PBEsol on HSE06 geometries run on h-boron nitride, silicon–vacancy defect pair (Si_B–V_B), in the -3 charge state with spin 1/2, roughly C1 point symmetry, at the measured lattice finished: N↑ − N↓ summed over all B atoms = 0.20 electrons, N↑ − N↓ summed over all N atoms = 0.30 electrons, N↑ − N↓ summed over all Si atoms = 0.50 electrons